Computed values

P42/mnm IrO2(100) on Fm-3m CdF2(110) by r2SCAN+rVV10 → shortest distance across the interface 2.00 angstrom, interface dipole 2.04 eV
I4/mmm molybdenum disilicide (001)/P-31m lithium hexafluorozirconate (10-10) stack by r2SCAN+rVV10 → shortest distance across the interface 2.87 angstrom, interface dipole 0.335 eV
I4/mmm titanium trialuminide (112)/P63mc aluminum nitride (11-20) stack by r2SCAN+rVV10 → shortest distance across the interface 1.98 angstrom, interface dipole 0.735 eV
P42/mnm molybdenum dioxide (100)/P21/c tricalcium tungstate (10-1) stack by r2SCAN+rVV10 → shortest distance across the interface 1.79 angstrom, interface dipole 2.35 eV